DFT results

Al₃InAs₄ (P-43m, #215), Ru incorporated on the Al sublattice, an ordered alloy by DD-RSH-CAM → highest stable charge 1 e, lowest stable charge -2 e
stibnite (diantimony trisulfide), Ca incorporated on the Sb sublattice, on the 4c site with 6 S neighbours at a mean 2.84 Å by HSE (remark: a lower state may be missing; not checked against measurements) → highest stable charge 1 e, lowest stable charge -1 e